Compound & Theory & Shortest La-C distance (centre to ligand) [Å] & Longest La-C distance (centre to ligand) [Å] & Intrinsic atomic orbital charge on the central La [e] & Bader charge on the central La [e] & Distance between the two central atoms [Å] \\
\hline
gaseous [La(nPr)3]2 & PBE0-D3(BJ) & 2.487 & 2.795 & 0.95 & 1.81 & 2.882 \\